Calculated properties

Ti3Ru4Al, (100)-oriented slab, about 9 Å thick ({110} on the underlying cubic axes) by v2-sregTM -> workfunction 4.66 eV
La6PtSe5 (C2/m), (010) surface, 19.1 Å film by vdW-DF3-opt1 -> workfunction 2.87 eV
CrB-type LaGa(100) slab, 4.5 Å film by MS-PBEl -> workfunction 2.51 eV
PdCu2 (I4/mmm), (001) surface, 8.9 Å film by LDA (remark: doubtful) -> workfunction 4.78 eV
trigonal Pt3Pd2Cu(10-10) slab (P-3m1), 9.4 Å film by r2SCAN -> workfunction 5.19 eV
orthorhombic ordered LaGa0.5Al2.5(010) slab (Amm2), 6.6 Å film by PBEsol -> workfunction 3.50 eV
Ta5Mo3 (P4/mmm), (110) surface, 11.4 Å film by BEEF-vdW -> workfunction 4.82 eV
ScAu, (110) film, about 14 Å thick by PBEsol -> workfunction 3.71 eV
tetragonal Hf5Fe4Cu(101) slab (P4/mmm), 9.1 Å film by SG4 -> workfunction 3.84 eV
cubic NbNiSn(110) slab (F-43m), 8.4 Å film by mBEEF -> workfunction 4.79 eV
monoclinic Pd4AgO8(110) slab (C2/m), 5.2 Å film by HSE12s -> workfunction 6.44 eV
monoclinic Ti5FeN6(010) slab (C2/m), 13.4 Å film by r2SCAN (remark: not the ground state) -> workfunction 3.25 eV
Y4AgAl3, (110)-oriented slab, about 10 Å thick by HISS -> workfunction 3.35 eV
tetragonal MnFePtNi3(110) slab (P4mm), 7.4 Å film by HSE06 -> workfunction 4.36 eV
tetragonal TiCo2Al2(100) slab (I4mm), 11.2 Å film by PBEsol -> workfunction 3.95 eV
orthorhombic HfTi2Sb(010) slab (Cmcm), 10.0 Å film by MS1 -> workfunction 3.25 eV
monoclinic Zn2Ga2Al3(100) slab (C2/m), 17.1 Å film by r2SCAN -> workfunction 4.27 eV
CaPtGa (P-6m2), (11-20) surface, 6.4 Å film by MS-PBEl -> workfunction 3.46 eV
Pt2SnBi, (001)-oriented slab, about 15 Å thick ({10-10} on the underlying hexagonal axes), with Sb for the outermost Bi by PBEsol -> workfunction 4.78 eV
rhombohedral CrSb3S8 (R-3m), nanosheet, 1 layer by MS0 -> workfunction 5.44 eV
tetragonal Ta2TiO6(001) slab (P42/mnm), 13.3 Å film by HSE06 -> workfunction 3.45 eV
hexagonal Mg3Ir2RhIn3(10-10) slab (P-62m), 13.2 Å film by r2SCAN -> workfunction 4.11 eV
BaIn2Ir4Sn4 (I-42m), (001) surface, 9.6 Å film by sX-LDA (remark: doubtful: the k-mesh, or the interpolation on it, may be too coarse) -> workfunction 4.61 eV
cubic LiTaCoAl(110) slab (F-43m), 16.6 Å film by HSE06 -> workfunction 3.51 eV
hexagonal Pd3In(0001) slab (P63/mmc), 20.4 Å film by r²SCAN+rVV10 -> workfunction 4.93 eV
tetragonal Ca2Ag(101) slab (I4/mcm), 12.2 Å film by PBEsol -> workfunction 2.87 eV
tetragonal Ba3Cu2O6(101) slab (I4/mmm), 11.5 Å film by r2SCAN -> workfunction 4.58 eV
Zr6GeBi2 (P-62m), (10-10) surface, 6.6 Å film by r2SCAN -> workfunction 3.69 eV
LuPb2 (I4/mmm), (101) surface, 14.5 Å film by LDA -> workfunction 4.14 eV
Ba2PdGe, (11-20)-oriented slab, about 9 Å thick (on the ordered crystal's own axes), with Ni for the outermost Pd by PBEsol -> workfunction 2.57 eV
Y5RuCu4 (P4/mmm), (110) surface, 9.6 Å film by SOGGA -> workfunction 3.35 eV
Zr6AlAs2, (10-10)-oriented slab, about 13 Å thick (on the ordered crystal's own axes), with Sc for the outermost Zr by PBEsol -> workfunction 3.22 eV